Computed values

[r2SCAN meta-GGA] Ti3Mo2In (P4/mmm): n(Ti 3d) per atom summed over filled states = 2.8, occupied Ti 3d band center relative to the Fermi level = -1.45 eV, n(Mo 4d) per atom summed over filled states = 5.5, occupied Mo 4d band center relative to the Fermi level = -1.67 eV, n(In 5s) per atom summed over filled states = 1.1, occupied In 5s band center relative to the Fermi level = -5.99 eV
[r2SCAN meta-GGA] PrIrGe (Pnma): n(Pr 5d) per atom summed over filled states = 2.3, occupied Pr 5d band center relative to the Fermi level = -2.63 eV, n(Ir 5d) per atom summed over filled states = 8.0, occupied Ir 5d band center relative to the Fermi level = -2.85 eV, n(Ge 4s) per atom summed over filled states = 1.4, occupied Ge 4s band center relative to the Fermi level = -9.32 eV
[r2SCAN meta-GGA] La-Ru-Ga compound LaRu2Ga3 (Cmcm, orthorhombic): n(La 5d) per atom summed over filled states = 2.0, occupied La 5d band center relative to the Fermi level = -2.24 eV, n(La 4f) per atom summed over filled states = 0.2, occupied La 4f band center relative to the Fermi level = -1.54 eV, n(Ru 4d) per atom summed over filled states = 7.4, occupied Ru 4d band center relative to the Fermi level = -2.05 eV
[r2SCAN meta-GGA] La-Ni-Ga-Sn compound LaNi2GaSn (P4/nmm, tetragonal): n(Ga 4s) per atom summed over filled states = 1.2, occupied Ga 4s band center relative to the Fermi level = -6.35 eV, n(Ga 4p) per atom summed over filled states = 2.2, occupied Ga 4p band center relative to the Fermi level = -2.74 eV, n(Sn 5s) per atom summed over filled states = 1.4, occupied Sn 5s band center relative to the Fermi level = -7.75 eV